| crystal | space group | system | method | result | expt. |
|---|---|---|---|---|---|
| AuAg₃CsRbAs₂ | Cm | - | HISS+SOC | average electron effective mass 0.31 m0 | - |
| ordered In₀.₄Ga₀.₆Sb | I-4m2 | - | r2SCANh | calculated band gap 0.59 eV | In0.4Ga0.6Sb (alloy, F-43m): band gap = 0.4 eV (polycrystal, 300 K, electrical and optical) |
| Li₂Cs₂OIBr | I4mm | - | MACE-MPA-0 (machine-learned potential) | ΔH_f -1.42 eV/atom | - |
| Pb₂SBr₂ | R-3m | - | r2SCAN+rVV10 | V/N 31.2 Å³ per atom | - |
| InCl₂I | C2/m | - | HSE06+D3 | calculated lowest direct band-gap energy E_dir 3.699 eV | - |
| Pb₃Se₂Te | P2₁/m | - | hybrid DFT (HSE06) | calculated band gap 0.96 eV | - |
| Sb4O2S2TeSe | Cm | -1% uniaxial strain along [010] | optB88-vdW | calculated band gap 0.66 eV | - |
| cubic MgRbCl₃ | - | - | PET-OMAD-S+D3(BJ) (machine-learned potential) | lowest zone-centre optic mode frequency (negative when imaginary) 73.87 cm⁻¹ | - |